First-principles data

According to HSE06, tetragonal cadmium monoxide (space group I4/mcm, #140) has a computed Eg (direct) of 1.91 eV and a computed band gap with SOC of 1.00 eV. Experimentally, CdO (Fm-3m) has an optical gap of 2.3 eV (direct). Experimentally, CdO (rock salt, Fm-3m) has a smallest direct gap of 2.3 eV.

At the r2SCAN level, tetragonal Dy2CoGa8 (space group P4/mmm, #123) shows a bulk modulus K of 87 GPa.

According to r2SCAN, tetragonal IrPd3Pt4 (space group I4/mmm, #139) has a L* of 90, an a* (CIELAB colour) of 0.00, a CIELAB b* of 3 and a colour coordinate C* (CIELAB) of 3.

According to r2SCAN, tetragonal Sc5Zn4Al (space group P4/mmm, #123) has an average interband dielectric loss factor ε″ over the 800–2500 nm band of 13.